First-principles data

crystal  symmetry  method  result
Fe2As3Se  Pm, monoclinic  r²SCAN  magnetisation μ0M 0.017 T; spin polarization at EF 19 %
CaAmO(BO3)  Pnma, orthorhombic  r²SCAN  magnetisation μ0M 0.73 T
V(BF4)2  C2/c  r²SCAN+U  magnetisation μ0M 0.23 T
SrTiVO5  C2/c  r²SCAN+U  magnetisation μ0M 0.11 T
VFe4Ir  C2/m, monoclinic  r²SCAN  magnetisation μ0M 1.48 T; spin polarization at EF -16 %
Sc11Fe4  Fm-3m, cubic  r²SCAN  magnetisation μ0M 0.081 T; spin polarization at EF -5 %
MgVNi14  P4/mmm, tetragonal  r²SCAN  magnetisation μ0M 0.48 T; spin polarization at EF -76 %
Hf3Fe8Al  R3m, rhombohedral  r²SCAN  magnetisation μ0M 1.04 T; spin polarization at EF 13 %
Rb3Ce2CrS6  C2/m, monoclinic  r²SCAN+rVV10  magnetisation μ0M 0.18 T
Ba2InIrO6  Fm-3m, cubic  r²SCAN  magnetisation μ0M 0.17 T; spin polarization at EF -100 %
Fe2Rh5Ga  Pbam, orthorhombic  r²SCAN  magnetisation μ0M 1.04 T; spin polarization at EF 8 %
FrHgAmSe3  Cmcm, orthorhombic  r²SCAN+rVV10  magnetisation μ0M 0.36 T; spin polarization at EF 100 %
MnPdAsO6  C2/c  r²SCAN+U  magnetisation μ0M 0.51 T
WCo7  Fm-3m, cubic  r²SCAN  magnetisation μ0M 1.16 T; spin polarization at EF -61 %
Co2RhIr  I-4m2, tetragonal  r²SCAN  magnetisation μ0M 0.98 T; spin polarization at EF -3 %
PdTa3S6  P6_3/mcm, hexagonal  r²SCAN  magnetisation μ0M 0.053 T; spin polarization at EF 7 %